Relaxed structures from a DFT study of these cases:
- the sublimation Os2(C5H4Me)2(CO)4(s) → Os2(C5H4Me)2(CO)4(g); molecular crystal, hypothetical packing copied from the Ru analogue
- the sublimation 1/2 Os2(C5H4Me)2(CO)4(s) → OsC8H7O2(g); molecular crystal, hypothetical packing copied from the Ru analogue
- gaseous Os2(C5H4Me)2(CO)4 in the saturated vapor over solid Os2(C5H4Me)2(CO)4; molecular crystal, hypothetical packing copied from the Ru analogue
- gaseous OsC8H7O2 in the saturated vapor over solid Os2(C5H4Me)2(CO)4; molecular crystal, hypothetical packing copied from the Ru analogue
- gaseous OsC8H7O2, the monomer of Os2(C5H4Me)2(CO)4; hypothetical packing copied from the Ru analogue

They can include metastable forms, forms that only their symmetry keeps from distorting, and reference structures, such as a clean host or a free molecule. Many lattices were held, and may come from another functional.

The crystal (OsC8H7O2), relaxed in rev-vdW-DF2 with the lattice free:
{"group": "P2_1/c", "cell": {"a": 7.869, "b": 11.875, "c": 8.201, "beta": 99.22}, "sites": [["C", "4e", 0.0517, 0.1883, 0.9152], ["C", "4e", 0.1075, 0.0287, 0.7133], ["C", "4e", 0.1553, 0.13, 0.8034], ["C", "4e", 0.2339, 0.006, 0.6071], ["C", "4e", 0.3159, 0.1669, 0.7589], ["C", "4e", 0.3329, 0.6643, 0.4101], ["C", "4e", 0.3611, 0.0921, 0.6351], ["C", "4e", 0.375, 0.0283, 0.1171], ["H", "4e", 0.0088, 0.0197, 0.2798], ["H", "4e", 0.0158, 0.6272, 0.517], ["H", "4e", 0.047, 0.7413, 0.659], ["H", "4e", 0.1321, 0.2426, 0.0047], ["H", "4e", 0.2304, 0.5634, 0.0202], ["H", "4e", 0.3861, 0.2424, 0.8058], ["H", "4e", 0.4751, 0.0989, 0.5764], ["O", "4e", 0.2789, 0.0518, 0.2126], ["O", "4e", 0.3061, 0.739, 0.927], ["Os", "4e", 0.3627, 0.5118, 0.373]]}

A free molecule (16 C, 14 H, 4 O and 2 Os atoms), relaxed in rev-vdW-DF2:
36
pbc="F F F"
H -0.615 -2.657 -2.413
H -2.196 -2.275 -1.683
H -1.7 -3.971 -1.887
H 1.973 1.904 -2.396
H 2.737 3.396 -1.787
H 2.922 1.873 -0.887
H 1.709 -3.495 2.013
H -0.643 -2.665 3.086
H -0.815 3.473 2.077
H -2.212 3.774 -0.232
H 1.394 -3.634 -0.687
H -2.392 -2.295 1.046
H 1.695 2.681 1.422
H -0.551 3.167 -2.3
O 3.164 0.028 1.307
O -3.377 0.09 -0.55
O -0.841 0.466 2.978
O 0.62 -0.343 -2.194
C 2.101 -0.421 1.08
C -2.316 0.54 -0.318
C -0.519 0.288 1.837
C 0.297 -0.164 -1.051
C -1.337 -2.959 -1.642
C 2.221 2.469 -1.487
C 0.803 -3.25 1.463
C -0.442 -2.84 2.032
C -0.434 3.325 1.07
C -1.175 3.456 -0.145
C 0.635 -3.331 0.031
C -1.362 -2.634 0.952
C 0.89 2.896 0.722
C -0.293 3.141 -1.244
C -0.711 -2.962 -0.284
C 0.991 2.807 -0.706
Os 0.429 -1.163 0.733
Os -0.649 1.285 0.046

A free molecule (8 C, 7 H, 2 O and 1 Os atoms, net moment 1 μB), relaxed in rev-vdW-DF2:
18
pbc="F F F"
H -0.927 -0.027 -2.557
H -0.203 -1.651 -2.627
H 0.844 -0.214 -2.508
H 1.065 -1.283 2.428
H -1.628 -1.041 2.351
H 2.003 -1.021 -0.115
H -2.362 -0.646 -0.229
O 2.275 2.567 1.995
O -0.776 3.199 -1.174
C 1.365 1.989 1.537
C -0.492 2.38 -0.386
C -0.107 -0.65 -2.173
C 0.464 -1.109 1.54
C -0.957 -0.99 1.497
C 0.963 -0.957 0.195
C -1.344 -0.764 0.136
C -0.157 -0.757 -0.683
Os -0.025 0.976 0.772

A free molecule (8 C, 7 H, 2 O and 1 Os atoms, net moment 1 μB), relaxed in rev-vdW-DF2:
18
pbc="F F F"
H -0.202 -0.884 2.558
H 1.18 0.224 2.366
H 1.429 -1.539 2.288
H -0.845 -1.674 -2.4
H 1.223 0.048 -2.687
H -1.197 -2.13 0.248
H 2.14 0.674 -0.2
O -2.59 1.575 1.749
O -0.443 3.612 -1.559
C -1.94 1.281 0.819
C -0.628 2.515 -1.192
C 0.74 -0.721 2.017
C -0.257 -1.241 -1.594
C 0.828 -0.326 -1.746
C -0.455 -1.47 -0.194
C 1.307 0.015 -0.429
C 0.523 -0.701 0.539
Os -0.813 0.743 -0.585
